formula  space group  system  method  remark  result
PdRu6Sn4  P3m1, trigonal  at a pressure of 9 GPa  r2SCAN  -  average DOS within approximately ±0.4 eV of the Fermi level 0.695 states/eV per atom; spin polarization near the Fermi level -13.40 %; highest spin moment of any atom 1.378 μB
La2CoPt3Ge4  P-4m2, tetragonal  AFM, alternating (100) planes  r2SCAN  -  average DOS within approximately ±0.4 eV of the Fermi level 0.492 states/eV per atom; highest spin moment of any atom 1.498 μB
Ta6MoW4Ru  Imm2, orthorhombic  -  PBEsol  -  average DOS within approximately ±0.4 eV of the Fermi level 0.544 states/eV per atom
MnRu2Li  R-3m  at 3 GPa  PBEsol  -  average DOS within approximately ±0.4 eV of the Fermi level 1.016 states/eV per atom; highest spin moment of any atom 1.373 μB
Zr4Pt7Ge6  Im-3m, cubic  -  TPSS  -  average DOS within approximately ±0.4 eV of the Fermi level 0.727 states/eV per atom
Ba2Au6Tl5In  Pm, monoclinic  -  OFR2  -  average DOS within approximately ±0.4 eV of the Fermi level 0.399 states/eV per atom
Ir3Cd7  Im-3m, cubic  -1.5% (111) biaxial strain, out-of-plane dimension fixed  r2SCAN  -  average DOS within approximately ±0.4 eV of the Fermi level 0.469 states/eV per atom; total energy per atom referenced to zero strain 6.670 meV atom⁻¹; ⟨σ∥⟩ (tension positive) -3.019 GPa
LaAg3O4  Pm-3n, cubic  -  AM05  -  average DOS within approximately ±0.4 eV of the Fermi level 0.336 states/eV per atom
AuIn2  Pnma, orthorhombic  -1% equibiaxial strain in (001)  OFR2  -  average DOS within approximately ±0.4 eV of the Fermi level 0.395 states/eV per atom
WCr2PtC  P4/mmm, tetragonal  -  r2SCAN  -  average DOS within approximately ±0.4 eV of the Fermi level 0.680 states/eV per atom; G_Hill 140.5 GPa; aggregate Young's modulus Y (VRH) 348.8 GPa; highest spin moment of any atom 1.877 μB; Poisson's ratio (Voigt–Reuss–Hill average) 0.241; vL (polycrystal) 5.638 km s⁻¹
Sn5S6Te4  P3m1, trigonal  +1.6% (0001) biaxial strain, out-of-plane dimension fixed  rev-vdW-DF2  -  average DOS within approximately ±0.4 eV of the Fermi level 0.384 states/eV per atom; ⟨σ∥⟩ (tension positive) 1.499 GPa
NbSi  Amm2, orthorhombic  -  PBEsol  -  average DOS within approximately ±0.4 eV of the Fermi level 0.438 states/eV per atom; relative energy vs. the Cmmm polymorph -19.96 meV atom⁻¹
Co5Pb  Cmmm, orthorhombic  nonmagnetic calculation  r2SCAN  -  average DOS within approximately ±0.4 eV of the Fermi level 1.887 states/eV per atom; energy difference ΔE relative to the calculation started from ferromagnetic (FM) order 433.6 meV per Co atom
LaY2ScP4  P2/m  -  r2SCAN  -  average DOS within approximately ±0.4 eV of the Fermi level 0.096 states/eV per atom
ZrMoSn2S8  C2/m  +2.4% uniaxial strain along [100]  rMGGAC  -  average DOS within approximately ±0.4 eV of the Fermi level 0.434 states/eV per atom
MnCdZn2  I4/mmm, tetragonal  -  LDA  -  average DOS within approximately ±0.4 eV of the Fermi level 0.491 states/eV per atom; G_Hill 39.36 GPa; aggregate Young's modulus Y (VRH) 105.3 GPa; Γ-point frequency of the computational cell's topmost phonon branch 216.8 cm-1; highest spin moment of any atom 3.175 μB; magnetocrystalline anisotropy energy (positive for an easy axis) -0.017 meV atom⁻¹
In5Te6  C2/m  -4.5% biaxial strain in the (010) plane  r2SCAN+rVV10+SOC  -  average DOS within approximately ±0.4 eV of the Fermi level 0.271 states/eV per atom; total energy per atom referenced to zero strain 31.59 meV atom⁻¹; ⟨σ∥⟩ (tension positive) -3.917 GPa
Nb2Mn3Pd  P63/mmc  -  HISS  doubtful: it relaxed to a cell whose proportions differ from the given one's by over 8%  average DOS within approximately ±0.4 eV of the Fermi level 0.534 states/eV per atom
Zr10CrW  P-1, triclinic  -  HISS  -  average DOS within approximately ±0.4 eV of the Fermi level 0.915 states/eV per atom
Sr2HfAsO6  P2_1/c, monoclinic  -  PBEsol  -  average DOS within approximately ±0.4 eV of the Fermi level 0.186 states/eV per atom
Zr6MnAu  Fmmm, orthorhombic  -  v2-sregTM  -  average DOS within approximately ±0.4 eV of the Fermi level 1.070 states/eV per atom
In4GaAlN3As3  Cm, monoclinic  -  optB88-vdW  -  average DOS within approximately ±0.4 eV of the Fermi level 0.172 states/eV per atom
NpNi2Si2  I4/mmm  +2.25% biaxial strain in the (110) plane, other dimensions held  r2SCAN  -  average DOS within approximately ±0.4 eV of the Fermi level 0.950 states/eV per atom; spin polarization near the Fermi level -2.02 %
Ti7Si4  R-3m, rhombohedral  -  PBEsol  -  average DOS within approximately ±0.4 eV of the Fermi level 0.964 states/eV per atom